Calculated properties

## rhodium silicide (Pnma), added Ir atom, on a Rh site, having kicked out the Rh atom
r²SCAN results
Ir Bader charge: -1.51 e
local magnetic moment on Ir: 0 Bohr magnetons
trace of the relaxation volume tensor: 21.0 Å³
minimum Ir-Si distance: 2.40 angstrom
minimum Ir-Rh distance: 2.84 angstrom

## (2×2) phase of fcc-site O on Ir(111) at 1/4 ML coverage, surface Ir atom (bonded to O and 9 Ir, and to C of the adsorbate; 1.0 Å below the adsorbate-free surface's top heavy atom) beside intact adsorbed CoCp(CO)2, surface concentration Γ = 0.98 nm⁻²
r2SCAN on r2SCAN+rVV10 geometries results
remark: at best metastable, as a reacted form is lower; a bond of the surface opens
Bader charge on Ir in the ground state: 0.28 e
Ir Bader charge (core-hole state, incl. hole charge): 0.11 e

## Ir interstitial in a-La2O3, net charge +3, mean of per-cell minimum-energy sites
r²SCAN results
remark: a learned potential made the glass
q_Bader(Ir): 1.14 e
M_tot: 2 Bohr magnetons

## gold (Fm-3m), substitutional Ir solute on the Au site at a coherent (111) twin boundary
r2SCAN (VASP) results
Bader charge on Ir at the site closest to the fault plane: 0.0 e
d_min(Ir–Au) at the site closest to the fault plane: 2.881 angstrom
Ir off-site displacement (site nearest the fault plane): 0.00 angstrom
Bader charge of Ir far from the fault: 0.0 e
smallest iridium–gold separation well away from the fault: 2.873 angstrom
off-site shift Δr(Ir) at a site remote from the fault: 0.00 angstrom

## an extra Ir atom in amorphous MgSiO3, charge +3, mean over cells' lowest sites
r²SCAN results
remark: a learned potential made the glass
q_Bader(Ir): 1.43 e
M_tot: 0.0 Bohr magnetons

## Ir interstitial in a-Ta2O5, net charge +1, mean of per-cell minimum-energy sites
r²SCAN results
remark: a learned potential made the glass
q_Bader(Ir): 0.76 e
M_tot: 0.0 Bohr magnetons

## titanium disilicide (Fddd), diffusion of interstitial iridium, cell setting with a < b < c
r²SCAN results
Q_Bader(Ir), lowest-energy state: -3.13 e
m_Ir, lowest-energy state: 0 Bohr magnetons
ΔV_rel (ground state): 27.4 Å³
shortest Ir–Si interatomic distance in the most stable configuration: 2.22 angstrom
shortest Ir–Ti interatomic distance in the most stable configuration: 2.62 angstrom

## Ir interstitial in a-ZrSiO4, net charge -1, mean of per-cell minimum-energy sites
r²SCAN results
remark: a learned potential made the glass
q_Bader(Ir): -0.27 e
M_tot: 0.0 Bohr magnetons